Simulation summary

crystal	space group	system	functional	remark	result
alpha-Al2O3	R-3c	As on Al's site, charge -1, spin 1/2, about C3 symmetry, nucleus: O with 3 Al at 1.82 to 1.92 Å and 1 As at 1.98 Å, 1.98 Å from the atom with the most spin, mean of 3 alike	r²SCAN on HSE06 geometries	in a test radical the isotropic part was over 25% off the all-electron value	isotropic hyperfine interaction with the oxygen-17 nucleus 0.51 MHz; anisotropic ¹⁷O hyperfine coupling constant b (A∥ = a + 2b) -5.01 MHz
α-quartz SiO2	-	defect pair of the F interstitial and substitutional N on the O site (F_i–N_O), charge -1, spin 1/2, about C1 symmetry, nucleus: O with 2 Si at 1.59 to 1.72 Å, 2.5 Å from the atom with the most spin	DFT-HSE06	-	isotropic hyperfine interaction with the oxygen-17 nucleus -11.0 MHz; anisotropic ¹⁷O hyperfine coupling constant b (A∥ = a + 2b) -3.83 MHz; electric quadrupole interaction constant eQV_zz/h of O-17 -5.07 MHz; EFG asymmetry parameter η 0.24; local spin population from Voronoi analysis 0.020 electrons; site-projected net spin of s character (PAW sphere) 0.001 electrons